Calculated properties

| Formula | Case | Functional | Minimum antimony-to-fluorine bond distance [Å] | Sb–F bond length (max) [Å] | Sb–OH bond length [Å] |
|---|---|---|---|---|---|
| aqueous [SbF4(OH)]²⁻ | distorted square pyramidal, singlet | B3LYP-D4/C-PCM with no outer waters | 2.142 | 2.182 | 2.040 |